formula & case & method & remark & result \\
\hline
reaction Sc(CH3CH(CH2)CH3)Cp2* + H* → ScCp2* + CH3CH(CH3)CH3* on Al/Sc-terminated Al3Sc(111) & - & optB88-vdW//rev-vdW-DF2 & this method puts whole depositions too far uphill; a pose with a barely broken bond is lower & energy of reaction with all species adsorbed separately -0.74 eV \\
a-SiO2 slab with 4.1 surface OH per nm² & reaction Ru(tmm)(CO)3 → Ru(tmm)(CO)2* + CO (Ru(tmm)(CO)3 = tricarbonyl(trimethylenemethane)ruthenium) at a full inhibitor layer of 2,2,6,6-tetramethyl-3,5-heptanedione (enol) (bound by Hthd + OH* → C11H19O2* + H2O; 1.4 per nm²), less one molecule per cell,, 1.45 nm² cell & optB88-vdW//r²SCAN+rVV10 & not checked against measurements; one patch of a glass that a learned potential made; the slab has a lower form & ΔEr for forming the adsorbed products from the non-interacting reactants 0.23 eV; E(separated products) − E(separated reactants) 0.60 eV \\
clean silicon (001) 2×1 surface under an equibiaxial in-plane strain of −1.5% & reaction Ge2H6(g) → GeH3* + GeH3* (dissociative adsorption; the two halves go to facing atoms of two dimer rows) at whichever two nearby dimer atoms give the lowest path (bare Si and bare Si), 2.29 nm² cell & rev-vdW-DF2//r²SCAN+rVV10 & not checked against measurements; a state with two lone dangling bonds may have a lower, spin-polarized form & reaction energy relative to the separated reactants -1.72 eV \\
AlH(CH3)* → Al(CH3)* + H* on Al/Rh-terminated RhAl(110) & - & optB88-vdW//rev-vdW-DF2 & this method puts whole depositions too far uphill; a bond is so stretched that an adsorbate may be little more than its pieces & energy of reaction with all species adsorbed separately -0.07 eV \\
reaction Rh(C2H4)2(acac)* → Rh(CH3C(O)CHC(CH2)O)(C2H4)2* + H* on Rh(211) & acac: acetylacetonate & r²SCAN+rVV10//rev-vdW-DF2 & this method puts whole depositions too far uphill; the slab's lower magnetic state isn't used & energy of reaction with all species adsorbed separately -1.52 eV \\
the reaction cyclo[CCCCHCHCH]* → CCHCHCHCC* on Al-terminated Al3Ti(110) & - & optB88-vdW//rev-vdW-DF2 & not checked against measurements & energy of reaction with all species adsorbed separately 0.53 eV \\
surface reaction CHCC_ads → CH_ads + C2_ads over Ni(111) & - & optB88-vdW//rev-vdW-DF2 & not checked against measurements & energy of reaction with all species adsorbed separately 0.23 eV \\
the reaction Ir(Cp)* → Ir* + (Cp)* on Ir(211) & - & optB88-vdW//rev-vdW-DF2 & this method puts whole depositions too far uphill & energy of reaction with all species adsorbed separately -0.01 eV \\
B-doped silica glass with B/Si = 4/15 (simulated as Si30B8O72) & reaction Si-O + HF → Si-F + H-O of one molecule with one Si-O bond, lowest found in a search over such bonds & r²SCAN+rVV10 & this method missed its lab check on reaction energies; the glass is a bond-switching model & product-state energy with the free molecule plus empty glass as the zero of energy (negative = more stable) -1.05 eV \\
the reaction SiI3CH2CHCH2* → SiI2CH2CHCH2* + I* on Ni/Si-terminated NiSi(111) & - & RPBE//rev-vdW-DF2 & not checked against measurements & energy of reaction with all species adsorbed separately -1.47 eV \\
pristine TiN(100) & reaction [CH3O]* + Ru(PhEt)(Et-chd) → [CH3O]Ru(PhEt)* + Et-chd (Ru(PhEt)(Et-chd) = (1-ethyl-1,4-cyclohexadiene)(ethylbenzene)ruthenium) at a full inhibitor layer of trimethoxy(propyl)silane (bound by Si(nPr)(OMe)3 → SiC5H13O2* + CH3O*; 1.7 per nm²), less one molecule per cell,, 1.78 nm² cell & optB88-vdW//r²SCAN+rVV10 & not checked against measurements; the separated products may be too high & E(separated products) − E(separated reactants) 2.06 eV \\
clean AlN(11-20) surface & reaction Ge (adatom) + Al (top layer) → Ge (top layer) + Al (adatom) (an adatom's exchange into the top layer), 1.07 nm² cell & RPBE//r²SCAN+rVV10 & not checked against measurements & ΔrE 1.15 eV \\